Computed values

Calculations on an ordered monolayer of the carboxylic acid C12H22O2 (R-COOH → RCOO* + ½ H2, R = undec-10-enyl) on bare Al(111) (3.63 molecules per nm², 1 per cell) with r2SCAN+rVV10 on rev-vdW-DF2 geometries (remark: this kind of calculation missed its lab check; such changes were mostly too negative; a thicker slab binds a little more weakly) yield a work function shift relative to the uncoated surface of -1.41 eV.
With HSE, we obtain for the (H_i + La_Hf) complex in ferroelectric orthorhombic HfO2 (charge +1, spin 1/2, about C1 symmetry, nucleus: La with 8 O at 2.25 to 2.91 Å and 1 H at 2.87 Å, part of the defect, 2.3 Å from the atom with the most spin) (remark: a lower, rearranged state exists; the electron may be partly the host's own; the isotropic part lacks core polarization) a ¹³⁹La isotropic hyperfine coupling constant of 112 MHz and a ¹³⁹La dipolar hyperfine term A_dip (A∥ = A_iso + 2A_dip) of 51.9 MHz.
Calculations on Ti-substituted Pca2₁ Hf0.5Zr0.5O2, 12.5% of cation sites ((111) film at -2% biaxial strain, one quasi-random Hf14Zr14Ti4O64 cell, uniform polarization reversal through the tetragonal structure) with GGA-PBEsol (remark: not checked against measurements; the tetragonal structure is distorted) yield an energy barrier for polarization reversal of 38.9 meV per formula unit, an E_reversed − E_initial (dopants fixed in place) of -1.0 meV per formula unit and a half the switched polarization along c of 59.6 μC/cm2.
Calculations on the (Mg_Si + B_Si) complex in 4H-SiC in #186 (4H polytype, charge +1, spin 1, on the quasi-cubic site of Si and the quasi-cubic site of Si, about C1 symmetry, nucleus: B with 4 C at 1.62 to 1.82 Å, part of the defect, 3.62 Å from the atom with the most spin) with r2SCAN on HSE06 geometries (remark: in a test radical the isotropic part was over 25% off the all-electron value) yield an a_iso(¹¹B) of -0.63 MHz and an A_dip(¹¹B) (A∥ = A_iso + 2A_dip) of 0.10 MHz.
Calculations on an O atom (neighbours Ga at 1.84 Å (which has 4 O), Ga at 1.87 Å (4 O), Ga at 2.04 Å (6 O)) in amorphous InGaZnO_x (In/Ga/Zn molar ratio 1/4/1) (defect-free, quenched sample 3, 1 eV broadening, energy scale calibrated to ZnO's measured peak) with r2SCAN with a full core hole (remark: such values missed their lab check; a learned potential made the glass) yield a X-ray absorption onset E_onset at the O K edge (0.25 Mb criterion) of 532.54 eV, an O K-edge absorption centroid position in the 528–548 eV window of 538.75 eV, an oxygen K-edge absorption peak energy (1st of 2 peaks) of 535.9 eV and an energy position of oxygen K-edge XANES peak 2 of 2 of 538.9 eV.
Calculations on a C atom (in C2H6Ga; bonded to 3 H and Ga, and to W of the surface) of the adsorbed product of the step GaMe3 → GaMe2* + Me* on uncovered (110) face of tungsten (coverage 0.88 per nm²) with r2SCAN ΔSCF on r2SCAN+rVV10 geometries (remark: not checked against measurements; the product may have lower forms) yield a ΔBE(C 1s) vs. C bonded to 3 H and Ga in GaMe3(g) (adsorbate-free surface work function added) of -1.28 eV, an initial-state part of the C 1s shift (relative to C bonded to 3 H and Ga in gaseous GaMe3, after adding the adsorbate-free surface's work function) of 1.58 eV and a final-state (screening) part of the C 1s shift (relative to C bonded to 3 H and Ga in gaseous GaMe3, after adding the adsorbate-free surface's work function) of -2.86 eV.
Calculations on the gas-phase dissociative electron attachment e⁻ + Y(OH)(OiPr)2 → Y(OH)(OiPr)⁻ + OiPr with r2SCAN-D4//ωB97X-D3(BJ) (remark: not checked against measurements) yield a thermochemical onset at 0 K of 3.99 eV.
Calculations on the V_Mo–C complex in MoN in #62 with PBEsol on rescaled r2SCAN geometries (remark: not checked against measurements) yield a log10 of the vacancy-to-host-atom ratio at which half of the carbon is trapped at 100 °C of -11.0, a log10 of the vacancy-to-host-atom ratio at which half of the carbon is trapped at 400 °C of -6.0 and a log10 of the vacancy-to-host-atom ratio at which half of the carbon is trapped at 800 °C of -3.6.
Calculations on the splitting of adsorbed SiHCl3 into adsorbed SiHCl2 and one Cl adatom on the Si-terminated (112) face of tetragonal WSi2 precovered with chlorine at an areal density of 8.0 atoms/nm² (1.24 nm² cell) with optB88-vdW//rev-vdW-DF2 (remark: the same calculation in rev-vdW-DF2 missed its lab check on clean surfaces' barriers; the layer has a lower arrangement that the search missed; the surface itself rearranges; counts from the reactant's rearranged layer; the top may be too high, as its layer is in a higher form than the reactant's; may include a further rebuilding of the surface) yield a TS energy vs. gas-phase reactant of 3.25 eV and a transition-state energy relative to that on the clean surface, both referenced to the gas phase of 3.19 eV.
With r²SCAN, we obtain for Cd on Zr's site in ZrN in Fm-3m a Bader charge on Cd of 1.06 e, an atomic magnetic moment of cadmium of 0 Bohr magnetons, a V_rel of 2.5 Å3 and a nearest Cd–N separation of 2.36 Å.
Calculations on the band of the O-H stretch of weakly hydrogen-bonded OH bonded to three La (the lower in wavenumber of 2 such; one mode per cell) at the reacting site before the step O-H* + O-HfCl3* → (O)2HfCl2* + HCl (earlier: HfCl4 binds at O-H and loses Cl as HCl) on hydroxyl-terminated hexagonal La2O3(0001) with a surface OH density of 10.0 nm⁻² (1.2 nm² cell) with rev-vdW-DF2 (remark: one of several forms of this termination) yield an average bond length for the stretching mode of 0.980 Å.
With transition-state theory on rev-vdW-DF2//r2SCAN+rVV10, we obtain for the reaction O-H* + InMe3 → O-InMe2* + CH4 (first ligand exchange) on hydroxylated m-ZrO2(-111) (2.3 terminal OH, 2.3 bridging OH and 2.3 H2O per nm²) (1.33 nm² cell) (remark: r2SCAN+rVV10 missed its lab check on barriers; other bonds change too) a log10[k(100 °C)/s⁻¹], starting from the adsorbed state of 6.6, a log10[k(200 °C)/s⁻¹], starting from the adsorbed state of 8.0, a log10[k(300 °C)/s⁻¹], starting from the adsorbed state of 8.9 and a log10[k(400 °C)/s⁻¹], starting from the adsorbed state of 9.5.
With rev-vdW-DF2, we obtain for the loss of one Cl atom from adsorbed SiClN(CH3)2 to the Co/Si-terminated CoSi2(110) surface, leaving SiN(CH3)2* and Cl* a transition-state Si–Cl bond length for the bond being broken of 2.79 Å, a magnitude of the TS imaginary frequency with the slab atoms held fixed of 37 cm-1, a net adsorbate charge at the transition state from Bader analysis of -0.25 e and a ZPE difference between transition state and initial state of -0.03 eV.
Calculations on an In atom (bonded to 6 O; 3.56 Å from the defect) at interstitial H (charge +1; as a hydroxyl; nearest metals Zn at 2.4 Å, In at 2.5 Å, Zn at 2.7 Å, In at 2.7 Å and Ga at 3.0 Å) in amorphous In-Ga-Zn oxide (In:Ga:Zn = 2:1:3) with HSE06 on r2SCAN geometries (remark: such values missed their lab check, which had only other elements; a learned potential made the glass; includes a lasting rearrangement of the glass) yield a QCC C_Q for In-115 of 303 MHz.
Calculations on heavily doped InAs (F-43m) with 3.12% substitution of In by Hg ([Hg] = 5.6×10²⁰ cm⁻³) (periodic array of neutral dopants, at the undoped r2SCAN+rVV10 lattice) with r²SCAN (remark: not checked against measurements) yield a mean lattice strain Δa/a on cell relaxation of -0.016 %, a Δa/a per unit doping concentration of -0.29 Å3 and a computed lattice-strain component of ΔE_g upon doping of 0.003 eV.
Calculations on the gas-phase abstraction Mo((CH3)3CN)2Cl2 + H → Mo(CH3C(CH2)(CH3)N)((CH3)3CN)Cl2 + H2 with ωB97M-V//ωB97X-D3(BJ) yield a transmission coefficient κ (Eckart tunneling, highest TS, 100 °C) of 3.5, a transmission coefficient κ (Eckart tunneling, highest TS, 200 °C) of 2.1, a transmission coefficient κ (Eckart tunneling, highest TS, 300 °C) of 1.7 and a transmission coefficient κ (Eckart tunneling, highest TS, 400 °C) of 1.5.